Relaxed structures from a DFT study of H at the Σ5 (210)[001] symmetric tilt grain boundary in fcc Ag

They can include metastable forms and reference structures, such as a clean host or a free molecule. Learned potentials proposed many of the starting structures, and made any amorphous part.

A slab (Ag115H), relaxed in r2SCAN with the first 14 atoms held:
116
Lattice="8.2101 0 0 0 9.1792 0 0 0 39.11" pbc="T T F"
Ag 3.078 1.824 18.269
Ag 1.123 6.32 18.259
Ag 5.03 6.319 18.262
Ag 7.179 1.344 18.791
Ag 3.076 8.377 19.001
Ag 0.474 3.728 19.126
Ag 5.678 3.731 19.127
Ag 0.474 8.318 19.984
Ag 5.678 8.321 19.983
Ag 3.076 3.787 20.109
Ag 7.179 5.934 20.319
Ag 5.03 1.729 20.848
Ag 3.078 6.414 20.842
Ag 1.123 1.731 20.851
Ag 3.087 0.962 6.455
Ag 7.18 0.959 6.451
Ag 5.135 5.546 6.471
Ag 5.133 2.798 7.216
Ag 7.171 7.371 7.25
Ag 1.028 2.743 7.26
Ag 3.096 7.371 7.258
Ag 5.134 0.019 8.111
Ag 3.03 4.599 8.063
Ag 7.237 4.6 8.068
Ag 1.029 9.156 8.091
Ag 1.025 6.427 8.987
Ag 3.086 1.881 9.081
Ag 7.178 1.88 9.076
Ag 5.137 6.455 9.078
Ag 1.026 3.711 9.956
Ag 5.132 3.705 9.973
Ag 3.064 8.291 9.984
Ag 7.199 8.294 9.975
Ag 1.028 0.939 10.903
Ag 5.129 0.933 10.898
Ag 3.07 5.526 10.866
Ag 7.192 5.525 10.881
Ag 3.075 2.768 11.816
Ag 7.189 2.764 11.804
Ag 1.018 7.358 11.806
Ag 5.139 7.358 11.802
Ag 7.183 0.023 12.747
Ag 1.032 4.601 12.715
Ag 5.125 4.604 12.719
Ag 3.079 0.023 12.753
Ag 3.078 6.446 13.622
Ag 1.026 1.85 13.685
Ag 5.131 1.853 13.677
Ag 7.183 6.438 13.672
Ag 7.182 3.672 14.521
Ag 3.078 3.661 14.576
Ag 1.015 8.277 14.57
Ag 5.139 8.277 14.563
Ag 3.078 0.941 15.522
Ag 7.18 0.951 15.542
Ag 1.068 5.517 15.451
Ag 5.085 5.52 15.455
Ag 3.075 7.336 16.38
Ag 0.966 2.751 16.482
Ag 5.187 2.752 16.483
Ag 7.181 7.415 16.477
Ag 7.18 4.739 17.116
Ag 0.995 0.008 17.32
Ag 5.154 0.004 17.315
Ag 3.075 4.507 17.343
Ag 0.993 4.597 21.792
Ag 5.154 4.595 21.794
Ag 3.075 9.098 21.769
Ag 7.18 0.155 21.989
Ag 7.181 2.827 22.641
Ag 0.965 7.34 22.625
Ag 5.186 7.341 22.623
Ag 3.075 2.745 22.732
Ag 3.076 5.53 23.589
Ag 7.181 5.54 23.575
Ag 1.067 0.931 23.66
Ag 5.086 0.932 23.66
Ag 1.018 3.688 24.544
Ag 5.135 3.689 24.548
Ag 3.077 8.254 24.531
Ag 7.183 8.263 24.579
Ag 7.181 1.85 25.447
Ag 1.024 6.445 25.424
Ag 5.131 6.445 25.422
Ag 3.079 1.857 25.498
Ag 1.033 0.014 26.393
Ag 5.121 0.012 26.394
Ag 3.077 4.611 26.366
Ag 7.183 4.607 26.364
Ag 1.024 2.766 27.316
Ag 5.13 2.765 27.319
Ag 3.078 7.359 27.285
Ag 7.183 7.365 27.301
Ag 7.183 0.933 28.227
Ag 1.027 5.533 28.193
Ag 5.127 5.535 28.194
Ag 3.077 0.942 28.269
Ag 3.079 3.705 29.146
Ag 7.183 3.712 29.127
Ag 1.047 8.308 29.151
Ag 5.109 8.309 29.151
Ag 3.077 6.506 30.025
Ag 7.183 6.48 30.013
Ag 1.014 1.832 30.099
Ag 5.143 1.832 30.104
Ag 7.184 0.023 31
Ag 1.044 4.584 30.982
Ag 5.114 4.583 30.984
Ag 3.081 0.007 31.142
Ag 7.186 2.79 31.802
Ag 0.999 7.352 31.845
Ag 5.158 7.351 31.844
Ag 3.074 2.765 31.888
H 3.078 1.101 32.585
Ag 7.184 5.526 32.63
Ag 3.079 5.555 32.626

A slab (Ag115H), relaxed in r2SCAN with the first 14 atoms held:
116
Lattice="8.2101 0 0 0 9.1792 0 0 0 39.11" pbc="T T F"
Ag 3.078 1.824 18.269
Ag 1.123 6.32 18.259
Ag 5.03 6.319 18.262
Ag 7.179 1.344 18.791
Ag 3.076 8.377 19.001
Ag 0.474 3.728 19.126
Ag 5.678 3.731 19.127
Ag 0.474 8.318 19.984
Ag 5.678 8.321 19.983
Ag 3.076 3.787 20.109
Ag 7.179 5.934 20.319
Ag 5.03 1.729 20.848
Ag 3.078 6.414 20.842
Ag 1.123 1.731 20.851
Ag 3.086 0.967 6.458
Ag 7.181 0.962 6.455
Ag 5.135 5.55 6.474
Ag 5.133 2.802 7.219
Ag 1.027 2.748 7.261
Ag 3.096 7.375 7.259
Ag 7.172 7.375 7.252
Ag 5.133 0.022 8.114
Ag 3.029 4.603 8.062
Ag 7.237 4.605 8.07
Ag 1.029 9.16 8.095
Ag 1.025 6.431 8.989
Ag 3.085 1.886 9.083
Ag 7.179 1.884 9.079
Ag 5.137 6.458 9.079
Ag 1.027 3.715 9.957
Ag 5.132 3.709 9.976
Ag 3.064 8.295 9.984
Ag 7.2 8.297 9.978
Ag 1.028 0.942 10.905
Ag 5.129 0.936 10.901
Ag 3.07 5.529 10.867
Ag 7.192 5.528 10.884
Ag 3.075 2.771 11.818
Ag 7.189 2.767 11.805
Ag 1.019 7.361 11.807
Ag 5.138 7.361 11.802
Ag 7.183 0.026 12.75
Ag 1.032 4.604 12.717
Ag 5.125 4.607 12.719
Ag 3.079 0.025 12.754
Ag 3.078 6.448 13.623
Ag 1.026 1.852 13.687
Ag 5.131 1.856 13.679
Ag 7.184 6.44 13.674
Ag 7.182 3.673 14.522
Ag 3.079 3.662 14.578
Ag 1.015 8.279 14.572
Ag 5.14 8.279 14.562
Ag 3.079 0.941 15.522
Ag 7.181 0.953 15.545
Ag 1.069 5.518 15.453
Ag 5.085 5.522 15.455
Ag 3.075 7.337 16.38
Ag 0.966 2.753 16.482
Ag 5.187 2.752 16.486
Ag 7.181 7.415 16.479
Ag 7.18 4.739 17.116
Ag 0.995 0.009 17.32
Ag 5.154 0.004 17.315
Ag 3.077 4.508 17.345
Ag 0.994 4.601 21.786
Ag 5.15 4.596 21.794
Ag 3.073 9.097 21.768
Ag 7.181 0.142 22
Ag 7.177 2.826 22.617
Ag 0.964 7.339 22.632
Ag 5.185 7.34 22.628
Ag 3.073 2.747 22.728
Ag 5.083 0.931 23.65
Ag 3.073 5.53 23.592
Ag 7.177 5.54 23.568
Ag 1.069 0.927 23.658
Ag 1.011 3.692 24.53
Ag 5.135 3.692 24.544
Ag 3.075 8.249 24.534
Ag 7.179 8.256 24.601
Ag 7.184 1.853 25.419
Ag 1.018 6.438 25.433
Ag 5.127 6.444 25.436
Ag 3.079 1.86 25.479
Ag 1.027 0.006 26.391
Ag 5.119 0.014 26.383
Ag 3.07 4.615 26.363
Ag 7.174 4.611 26.362
Ag 1.02 2.774 27.289
Ag 5.14 2.773 27.293
Ag 7.174 7.337 27.343
Ag 3.071 7.353 27.295
Ag 3.062 0.938 28.228
Ag 7.182 0.943 28.196
Ag 1.001 5.529 28.217
Ag 5.133 5.528 28.231
Ag 3.093 3.712 29.12
Ag 7.2 3.707 29.128
Ag 0.998 8.295 29.142
Ag 5.131 8.307 29.122
Ag 5.136 1.893 30.02
Ag 3.068 6.465 30.009
Ag 1.043 1.844 30.084
Ag 7.188 6.43 30.172
Ag 3.045 0.034 31.018
Ag 7.237 0.016 31.003
Ag 1.015 4.578 30.99
Ag 5.186 4.584 31.085
Ag 7.224 2.732 31.811
Ag 3.079 2.806 31.838
Ag 1.075 7.377 31.816
H 6.198 5.965 31.881
Ag 5.072 7.441 31.882
Ag 5.136 0.991 32.616
Ag 3.043 5.551 32.637

A slab (Ag116H), relaxed in r2SCAN with the first 14 atoms held:
117
Lattice="8.2101 0 0 0 9.1792 0 0 0 39.11" pbc="T T F"
Ag 3.078 1.824 18.269
Ag 1.123 6.32 18.259
Ag 5.03 6.319 18.262
Ag 7.179 1.344 18.791
Ag 3.076 8.377 19.001
Ag 0.474 3.728 19.126
Ag 5.678 3.731 19.127
Ag 0.474 8.318 19.984
Ag 5.678 8.321 19.983
Ag 3.076 3.787 20.109
Ag 7.179 5.934 20.319
Ag 5.03 1.729 20.848
Ag 3.078 6.414 20.842
Ag 1.123 1.731 20.851
Ag 7.184 0.963 6.45
Ag 3.09 0.967 6.455
Ag 5.139 5.551 6.471
Ag 5.137 2.802 7.216
Ag 7.175 7.376 7.249
Ag 1.03 2.748 7.259
Ag 3.1 7.375 7.258
Ag 5.137 0.022 8.11
Ag 3.032 4.603 8.061
Ag 7.24 4.605 8.068
Ag 1.032 9.16 8.091
Ag 1.028 6.431 8.986
Ag 3.088 1.885 9.08
Ag 7.182 1.883 9.076
Ag 5.141 6.458 9.076
Ag 1.029 3.714 9.956
Ag 5.135 3.708 9.974
Ag 3.067 8.295 9.982
Ag 7.202 8.297 9.976
Ag 1.031 0.942 10.902
Ag 5.132 0.935 10.898
Ag 3.074 5.528 10.864
Ag 7.194 5.528 10.882
Ag 3.078 2.77 11.817
Ag 7.191 2.766 11.803
Ag 1.021 7.36 11.805
Ag 5.141 7.361 11.801
Ag 7.186 0.025 12.749
Ag 1.034 4.604 12.715
Ag 5.127 4.607 12.719
Ag 3.081 0.025 12.752
Ag 3.08 6.448 13.62
Ag 1.028 1.852 13.684
Ag 5.133 1.855 13.676
Ag 7.185 6.44 13.674
Ag 7.184 3.673 14.52
Ag 3.08 3.662 14.579
Ag 1.017 8.278 14.57
Ag 5.142 8.279 14.562
Ag 3.08 0.942 15.521
Ag 7.182 0.952 15.544
Ag 1.071 5.518 15.452
Ag 5.086 5.522 15.455
Ag 3.077 7.337 16.378
Ag 0.967 2.752 16.48
Ag 5.189 2.752 16.483
Ag 7.182 7.416 16.479
Ag 7.181 4.739 17.115
Ag 0.996 0.009 17.32
Ag 5.154 0.004 17.316
Ag 3.077 4.508 17.346
Ag 0.997 4.603 21.789
Ag 5.149 4.6 21.793
Ag 3.075 9.099 21.767
Ag 7.179 0.151 21.994
Ag 7.18 2.832 22.619
Ag 0.965 7.345 22.629
Ag 5.188 7.344 22.625
Ag 3.075 2.749 22.733
Ag 3.074 5.534 23.599
Ag 7.18 5.545 23.566
Ag 1.069 0.934 23.657
Ag 5.082 0.935 23.657
Ag 1.015 3.697 24.536
Ag 5.138 3.697 24.541
Ag 3.08 8.254 24.531
Ag 7.182 8.268 24.592
Ag 7.182 1.861 25.427
Ag 1.022 6.45 25.43
Ag 5.13 6.451 25.43
Ag 3.075 1.865 25.494
Ag 1.039 0.02 26.39
Ag 5.121 0.027 26.396
Ag 3.077 4.615 26.376
Ag 7.182 4.623 26.362
Ag 1.02 2.783 27.303
Ag 5.134 2.786 27.299
Ag 3.074 7.369 27.298
Ag 7.181 7.368 27.313
Ag 7.201 0.945 28.207
Ag 1.035 5.54 28.203
Ag 5.12 5.538 28.209
Ag 3.072 0.952 28.253
Ag 7.197 3.722 29.128
Ag 5.131 8.313 29.147
Ag 3.066 3.694 29.187
Ag 1.013 8.316 29.157
Ag 5.151 1.879 30.012
Ag 3.084 6.481 30.032
Ag 7.183 6.478 30.027
Ag 1.025 1.848 30.111
Ag 3.025 0.007 31.023
Ag 1.043 4.579 31.018
Ag 5.127 4.613 30.992
Ag 7.199 0.038 31.059
Ag 7.189 2.789 31.845
Ag 1.011 7.353 31.846
Ag 5.15 7.399 31.887
Ag 3.033 2.785 31.967
Ag 7.182 5.546 32.648
Ag 5.101 0.987 32.66
Ag 3.092 5.593 32.655
H 3.67 1.826 33.378

A slab (Ag116H), relaxed in r2SCAN with the first 14 atoms held:
117
Lattice="8.2101 0 0 0 9.1792 0 0 0 39.11" pbc="T T F"
Ag 3.078 1.824 18.269
Ag 1.123 6.32 18.259
Ag 5.03 6.319 18.262
Ag 7.179 1.344 18.791
Ag 3.076 8.377 19.001
Ag 0.474 3.728 19.126
Ag 5.678 3.731 19.127
Ag 0.474 8.318 19.984
Ag 5.678 8.321 19.983
Ag 3.076 3.787 20.109
Ag 7.179 5.934 20.319
Ag 5.03 1.729 20.848
Ag 3.078 6.414 20.842
Ag 1.123 1.731 20.851
H 5.139 1.353 5.988
Ag 3.188 0.956 6.435
Ag 7.079 0.952 6.431
Ag 5.136 5.571 6.481
Ag 1.029 2.702 7.248
Ag 5.133 2.837 7.185
Ag 3.079 7.354 7.262
Ag 7.191 7.355 7.253
Ag 1.029 9.17 8.003
Ag 3.02 4.582 8.063
Ag 7.248 4.584 8.069
Ag 5.134 9.148 8.19
Ag 1.026 6.426 8.996
Ag 3.067 1.872 9.095
Ag 7.199 1.87 9.091
Ag 5.139 6.436 9.088
Ag 5.134 3.689 9.939
Ag 1.028 3.713 9.96
Ag 3.04 8.294 9.97
Ag 7.227 8.296 9.964
Ag 1.03 0.936 10.92
Ag 5.13 0.941 10.897
Ag 3.074 5.527 10.871
Ag 7.191 5.528 10.889
Ag 3.075 2.772 11.824
Ag 7.191 2.767 11.81
Ag 1.02 7.361 11.804
Ag 5.138 7.366 11.796
Ag 7.179 0.024 12.746
Ag 1.033 4.602 12.72
Ag 5.125 4.6 12.701
Ag 3.084 0.022 12.752
Ag 3.079 6.449 13.622
Ag 1.026 1.85 13.694
Ag 5.131 1.856 13.673
Ag 7.184 6.442 13.672
Ag 7.182 3.675 14.526
Ag 3.08 3.663 14.583
Ag 1.017 8.28 14.57
Ag 5.141 8.277 14.566
Ag 5.087 5.521 15.444
Ag 3.081 0.94 15.522
Ag 7.179 0.951 15.543
Ag 1.069 5.519 15.454
Ag 3.076 7.335 16.38
Ag 0.964 2.751 16.486
Ag 5.187 2.75 16.482
Ag 7.181 7.415 16.48
Ag 7.177 4.741 17.117
Ag 0.995 0.008 17.32
Ag 5.154 0.004 17.317
Ag 3.079 4.509 17.345
Ag 0.994 4.599 21.79
Ag 5.153 4.595 21.793
Ag 3.075 9.097 21.766
Ag 7.18 0.149 21.995
Ag 7.181 2.827 22.629
Ag 0.965 7.342 22.629
Ag 5.186 7.342 22.628
Ag 3.075 2.747 22.732
Ag 3.077 5.532 23.587
Ag 7.179 5.542 23.565
Ag 1.068 0.93 23.658
Ag 5.084 0.932 23.656
Ag 1.013 3.691 24.539
Ag 5.139 3.69 24.547
Ag 3.077 8.252 24.534
Ag 7.18 8.263 24.59
Ag 7.183 1.852 25.437
Ag 1.025 6.442 25.425
Ag 5.129 6.446 25.434
Ag 3.077 1.859 25.489
Ag 1.031 0.015 26.394
Ag 5.124 0.018 26.394
Ag 3.078 4.615 26.356
Ag 7.182 4.616 26.361
Ag 1.018 2.771 27.303
Ag 5.137 2.772 27.308
Ag 3.073 7.361 27.294
Ag 7.187 7.357 27.308
Ag 3.068 0.939 28.246
Ag 7.191 0.939 28.229
Ag 1.026 5.532 28.206
Ag 5.127 5.526 28.212
Ag 3.063 3.705 29.127
Ag 7.197 3.709 29.133
Ag 5.129 8.299 29.137
Ag 1.026 8.305 29.154
Ag 5.135 1.869 30.033
Ag 3.083 6.475 30.029
Ag 7.177 6.474 30.034
Ag 1.023 1.841 30.122
Ag 7.235 0.015 31.043
Ag 1.028 4.572 31.016
Ag 5.131 4.611 31
Ag 3.026 0.014 31.051
Ag 3.093 2.785 31.853
Ag 7.171 2.785 31.859
Ag 1.026 7.338 31.851
Ag 5.13 7.392 31.895
Ag 5.132 0.962 32.639
Ag 3.084 5.555 32.655
Ag 7.178 5.553 32.657

A slab (Ag116H), relaxed in r2SCAN with the first 14 atoms held:
117
Lattice="8.2101 0 0 0 9.1792 0 0 0 39.11" pbc="T T F"
Ag 3.078 1.824 18.269
Ag 1.123 6.32 18.259
Ag 5.03 6.319 18.262
Ag 7.179 1.344 18.791
Ag 3.076 8.377 19.001
Ag 0.474 3.728 19.126
Ag 5.678 3.731 19.127
Ag 0.474 8.318 19.984
Ag 5.678 8.321 19.983
Ag 3.076 3.787 20.109
Ag 7.179 5.934 20.319
Ag 5.03 1.729 20.848
Ag 3.078 6.414 20.842
Ag 1.123 1.731 20.851
Ag 3.111 1.002 6.432
Ag 7.149 0.999 6.429
Ag 5.132 5.568 6.476
Ag 5.131 2.806 7.22
H 1.018 7.392 7.176
Ag 3.069 7.37 7.237
Ag 7.192 7.37 7.229
Ag 1.026 2.746 7.271
Ag 1.025 0.001 8.067
Ag 3.052 4.572 8.082
Ag 7.21 4.573 8.089
Ag 5.13 9.169 8.085
Ag 1.023 6.396 8.979
Ag 3.085 1.85 9.08
Ag 7.175 1.849 9.076
Ag 5.133 6.466 9.069
Ag 1.025 3.701 9.966
Ag 5.129 3.686 9.984
Ag 3.076 8.288 10.004
Ag 7.184 8.291 9.997
Ag 1.028 0.924 10.889
Ag 5.127 0.929 10.906
Ag 3.07 5.522 10.854
Ag 7.19 5.523 10.868
Ag 3.07 2.76 11.823
Ag 7.19 2.756 11.807
Ag 1.018 7.347 11.789
Ag 5.139 7.346 11.816
Ag 1.03 4.597 12.719
Ag 5.123 4.6 12.711
Ag 3.077 0.016 12.762
Ag 7.184 0.017 12.758
Ag 3.074 6.438 13.62
Ag 1.026 1.842 13.679
Ag 5.13 1.848 13.684
Ag 7.186 6.431 13.674
Ag 7.179 3.667 14.518
Ag 3.079 3.659 14.575
Ag 1.014 8.271 14.566
Ag 5.14 8.27 14.568
Ag 3.077 0.939 15.526
Ag 7.181 0.949 15.549
Ag 1.069 5.515 15.455
Ag 5.084 5.517 15.454
Ag 3.075 7.333 16.38
Ag 0.966 2.75 16.476
Ag 5.188 2.748 16.485
Ag 7.183 7.412 16.484
Ag 7.18 4.734 17.114
Ag 0.996 0.007 17.318
Ag 5.153 0.002 17.316
Ag 3.076 4.505 17.343
Ag 0.995 4.597 21.789
Ag 5.154 4.592 21.794
Ag 3.075 9.096 21.766
Ag 7.181 0.147 21.994
Ag 7.181 2.824 22.628
Ag 0.965 7.339 22.628
Ag 5.187 7.339 22.625
Ag 3.075 2.744 22.731
Ag 3.079 5.527 23.587
Ag 7.18 5.538 23.566
Ag 1.07 0.925 23.659
Ag 5.085 0.929 23.654
Ag 1.016 3.686 24.537
Ag 5.141 3.685 24.546
Ag 3.079 8.248 24.532
Ag 7.183 8.258 24.589
Ag 7.184 1.847 25.434
Ag 1.027 6.437 25.423
Ag 5.131 6.441 25.431
Ag 3.079 1.854 25.488
Ag 1.032 0.009 26.394
Ag 5.126 0.013 26.391
Ag 3.079 4.61 26.355
Ag 7.184 4.61 26.36
Ag 1.02 2.766 27.301
Ag 5.139 2.766 27.306
Ag 3.076 7.355 27.292
Ag 7.19 7.35 27.305
Ag 3.071 0.933 28.243
Ag 7.193 0.933 28.227
Ag 1.029 5.526 28.204
Ag 5.13 5.52 28.21
Ag 3.065 3.699 29.125
Ag 7.2 3.702 29.131
Ag 5.132 8.292 29.135
Ag 1.028 8.298 29.153
Ag 5.138 1.862 30.03
Ag 3.086 6.468 30.027
Ag 7.18 6.467 30.032
Ag 1.026 1.835 30.121
Ag 3.03 0.006 31.046
Ag 7.238 0.008 31.041
Ag 1.031 4.564 31.015
Ag 5.134 4.605 30.997
Ag 3.098 2.779 31.849
Ag 1.029 7.331 31.849
Ag 7.172 2.779 31.856
Ag 5.134 7.385 31.892
Ag 5.135 0.954 32.637
Ag 3.088 5.55 32.653
Ag 7.182 5.546 32.655

A slab (Ag116H), relaxed in r2SCAN with the first 14 atoms held:
117
Lattice="8.2101 0 0 0 9.1792 0 0 0 39.11" pbc="T T F"
Ag 3.078 1.824 18.269
Ag 1.123 6.32 18.259
Ag 5.03 6.319 18.262
Ag 7.179 1.344 18.791
Ag 3.076 8.377 19.001
Ag 0.474 3.728 19.126
Ag 5.678 3.731 19.127
Ag 0.474 8.318 19.984
Ag 5.678 8.321 19.983
Ag 3.076 3.787 20.109
Ag 7.179 5.934 20.319
Ag 5.03 1.729 20.848
Ag 3.078 6.414 20.842
Ag 1.123 1.731 20.851
H 0.03 8.67 6.322
Ag 3.166 1.007 6.441
Ag 5.152 5.535 6.449
Ag 7.139 1.001 6.451
Ag 5.173 2.814 7.226
Ag 7.188 7.358 7.185
Ag 1.043 2.775 7.261
Ag 3.16 7.376 7.253
Ag 1.072 9.152 8.007
Ag 3.053 4.613 8.07
Ag 7.254 4.617 8.064
Ag 5.127 0.038 8.162
Ag 1.044 6.436 8.994
Ag 3.073 1.891 9.076
Ag 7.182 1.906 9.095
Ag 5.183 6.461 9.055
Ag 1.033 3.723 9.963
Ag 5.123 3.713 9.991
Ag 3.053 8.295 9.97
Ag 7.21 8.303 9.969
Ag 1.024 0.932 10.864
Ag 5.133 0.943 10.911
Ag 3.086 5.541 10.864
Ag 7.198 5.532 10.874
Ag 3.072 2.77 11.818
Ag 7.196 2.776 11.814
Ag 1.018 7.367 11.808
Ag 5.136 7.368 11.789
Ag 3.076 0.028 12.744
Ag 7.187 0.034 12.747
Ag 1.04 4.613 12.713
Ag 5.132 4.615 12.722
Ag 3.08 6.454 13.619
Ag 1.028 1.853 13.673
Ag 5.133 1.862 13.68
Ag 7.183 6.447 13.662
Ag 7.189 3.68 14.527
Ag 3.08 3.668 14.573
Ag 1.017 8.285 14.573
Ag 5.14 8.283 14.556
Ag 3.079 0.946 15.517
Ag 7.181 0.956 15.546
Ag 1.068 5.524 15.453
Ag 5.087 5.528 15.454
Ag 3.077 7.341 16.377
Ag 0.969 2.756 16.478
Ag 5.189 2.755 16.485
Ag 7.182 7.418 16.469
Ag 7.181 4.744 17.119
Ag 0.997 0.013 17.32
Ag 5.154 0.005 17.314
Ag 3.077 4.508 17.342
Ag 0.994 4.597 21.789
Ag 5.154 4.592 21.795
Ag 3.076 9.097 21.765
Ag 7.181 0.148 21.994
Ag 7.181 2.825 22.631
Ag 0.965 7.339 22.629
Ag 5.188 7.338 22.625
Ag 3.075 2.745 22.731
Ag 3.078 5.529 23.587
Ag 7.18 5.54 23.567
Ag 1.069 0.927 23.659
Ag 5.085 0.93 23.655
Ag 1.015 3.688 24.538
Ag 5.139 3.688 24.549
Ag 3.079 8.249 24.532
Ag 7.182 8.26 24.589
Ag 7.183 1.849 25.436
Ag 1.026 6.439 25.424
Ag 5.131 6.443 25.434
Ag 3.079 1.856 25.49
Ag 1.032 0.012 26.396
Ag 5.125 0.015 26.392
Ag 3.078 4.613 26.358
Ag 7.184 4.613 26.362
Ag 1.019 2.769 27.303
Ag 5.139 2.77 27.309
Ag 3.075 7.358 27.294
Ag 7.189 7.354 27.308
Ag 3.07 0.936 28.246
Ag 7.192 0.936 28.229
Ag 1.028 5.53 28.207
Ag 5.129 5.522 28.212
Ag 3.064 3.703 29.127
Ag 7.199 3.705 29.134
Ag 5.131 8.296 29.137
Ag 1.027 8.302 29.157
Ag 5.137 1.866 30.034
Ag 3.085 6.472 30.03
Ag 7.178 6.471 30.035
Ag 1.025 1.839 30.123
Ag 7.237 0.013 31.045
Ag 1.03 4.568 31.019
Ag 5.133 4.609 31.001
Ag 3.028 0.011 31.051
Ag 3.097 2.783 31.853
Ag 7.17 2.784 31.86
Ag 1.027 7.335 31.854
Ag 5.133 7.39 31.897
Ag 5.133 0.958 32.641
Ag 7.18 5.55 32.659
Ag 3.086 5.553 32.656

A slab (Ag116H), relaxed in r2SCAN with the first 14 atoms held:
117
Lattice="8.2101 0 0 0 9.1792 0 0 0 39.11" pbc="T T F"
Ag 3.078 1.824 18.269
Ag 1.123 6.32 18.259
Ag 5.03 6.319 18.262
Ag 7.179 1.344 18.791
Ag 3.076 8.377 19.001
Ag 0.474 3.728 19.126
Ag 5.678 3.731 19.127
Ag 0.474 8.318 19.984
Ag 5.678 8.321 19.983
Ag 3.076 3.787 20.109
Ag 7.179 5.934 20.319
Ag 5.03 1.729 20.848
Ag 3.078 6.414 20.842
Ag 1.123 1.731 20.851
H 1.043 1.396 5.965
Ag 2.969 0.966 6.435
Ag 7.302 0.961 6.43
Ag 5.136 5.523 6.476
Ag 1.026 2.812 7.235
Ag 5.134 2.76 7.202
Ag 3.107 7.359 7.267
Ag 7.164 7.359 7.259
Ag 5.134 0.039 8
Ag 3.052 4.585 8.082
Ag 7.217 4.587 8.089
Ag 1.031 9.118 8.182
Ag 1.026 6.4 8.982
Ag 3.106 1.871 9.097
Ag 7.16 1.87 9.09
Ag 5.139 6.455 9.082
Ag 1.03 3.694 9.932
Ag 5.133 3.706 9.985
Ag 3.094 8.294 9.973
Ag 7.174 8.297 9.966
Ag 1.03 0.946 10.903
Ag 5.132 0.927 10.911
Ag 3.068 5.531 10.876
Ag 7.197 5.53 10.893
Ag 3.079 2.771 11.826
Ag 7.187 2.767 11.813
Ag 1.021 7.365 11.795
Ag 5.139 7.362 11.802
Ag 7.189 0.023 12.748
Ag 1.033 4.596 12.702
Ag 5.126 4.607 12.726
Ag 3.075 0.023 12.752
Ag 3.078 6.45 13.621
Ag 1.027 1.852 13.682
Ag 5.131 1.854 13.688
Ag 7.186 6.443 13.675
Ag 7.184 3.674 14.528
Ag 3.079 3.664 14.584
Ag 1.016 8.277 14.575
Ag 5.141 8.28 14.563
Ag 1.069 5.518 15.444
Ag 3.077 0.94 15.522
Ag 7.183 0.952 15.543
Ag 5.085 5.523 15.458
Ag 3.075 7.335 16.38
Ag 0.968 2.752 16.479
Ag 5.189 2.75 16.491
Ag 7.182 7.417 16.482
Ag 7.183 4.742 17.117
Ag 0.995 0.01 17.323
Ag 5.154 0.003 17.316
Ag 3.075 4.508 17.346
Ag 0.995 4.6 21.788
Ag 5.153 4.594 21.795
Ag 3.076 9.098 21.766
Ag 7.18 0.149 21.995
Ag 7.181 2.827 22.63
Ag 0.966 7.342 22.63
Ag 5.188 7.342 22.625
Ag 3.076 2.748 22.731
Ag 3.078 5.532 23.587
Ag 7.18 5.542 23.565
Ag 1.069 0.929 23.659
Ag 5.085 0.933 23.655
Ag 1.015 3.69 24.536
Ag 5.14 3.689 24.548
Ag 3.078 8.252 24.533
Ag 7.183 8.262 24.59
Ag 7.184 1.851 25.436
Ag 1.026 6.441 25.425
Ag 5.13 6.445 25.431
Ag 3.078 1.858 25.488
Ag 1.032 0.013 26.395
Ag 5.125 0.017 26.39
Ag 3.078 4.614 26.355
Ag 7.184 4.615 26.36
Ag 1.019 2.771 27.302
Ag 5.138 2.77 27.308
Ag 3.075 7.359 27.293
Ag 7.189 7.355 27.306
Ag 3.07 0.938 28.244
Ag 7.192 0.937 28.228
Ag 1.028 5.53 28.206
Ag 5.129 5.525 28.21
Ag 3.065 3.704 29.126
Ag 7.199 3.707 29.132
Ag 5.131 8.297 29.134
Ag 1.027 8.303 29.154
Ag 5.137 1.867 30.032
Ag 3.085 6.474 30.028
Ag 7.178 6.473 30.032
Ag 1.025 1.84 30.122
Ag 3.029 0.013 31.049
Ag 7.237 0.014 31.041
Ag 1.03 4.569 31.016
Ag 5.133 4.611 30.997
Ag 1.027 7.336 31.849
Ag 3.096 2.784 31.851
Ag 7.171 2.784 31.858
Ag 5.133 7.39 31.892
Ag 5.135 0.96 32.638
Ag 7.18 5.55 32.655
Ag 3.086 5.555 32.654
